Calculated properties

HSE06 hybrid DFT run on InSbSeTe2, atomically thin sheet, with the lattice vectors of BiSbSeTe2 (remark: doubtful) finished: valence band maximum below the vacuum level = 5.91 eV
DFT (PBEsol) run on Ba2TiSnO6 (space group Amm2), +2.4% axial strain in the [001] direction (remark: doubtful) finished: directional harmonic mean hole mass ⟨1/m_h*⟩⁻¹ = 1.095 m_0
PET-OMAD-S (machine-learned potential) run on BiSc3SeTe5, atomically thin sheet finished: E_f = -0.88 eV/atom
DFT (PBE) run on CsRbMnH6 (space group F-43m) (remark: doubtful) finished: directional harmonic mean hole mass ⟨1/m_h*⟩⁻¹ = 1.858 m_0
DFT-LDA run on Al2CO (space group P-6m2), external pressure of 9 GPa finished: calculated band-gap energy = 1.95 eV
rev-vdW-DF2 run on InB7N8 (space group Cmm2) finished: electron effective mass = 0.75 m_0
PET-OMat-S (machine-learned potential) run on MgS3 (space group P-421m) (remark: doubtful: it relaxed to a cell whose proportions differ from the given one's by over 8%) finished: polycrystalline shear modulus in the Voigt-Reuss-Hill approximation = 10.40 GPa, Young's modulus (Voigt–Reuss–Hill average) = 25.91 GPa, stiffness matrix element C11 = 81.26 GPa, stiffness matrix element C12 = 45.14 GPa, stiffness matrix element C13 = -0.30 GPa, stiffness matrix element C33 = 5.92 GPa
DFT-LDA run on PbSnSbCl (space group Amm2) finished: D(E) averaged from about 0.2 eV below to about 0.2 eV above E_F = 0.340 states/eV per atom, average Fermi velocity = 6.838 10⁵ m/s
DFT (PBE) run on Co3Al5 (space group Pm) (remark: doubtful: it includes the strain energy of another functional's geometry) finished: E_f = -0.30 eV/atom
DFT (PBE) run on Zr9Co2P4 (space group P4/mbm) finished: net spin moment = 0.00 Bohr magnetons per atom
DFT (PBE) run on Ti2SiGe3 (space group C222) finished: E_f = -0.42 eV/atom
SCAN run on TiSiO4 (space group Pmn21), with the lattice vectors of SnSiO4 finished: calculated band-gap energy = 2.08 eV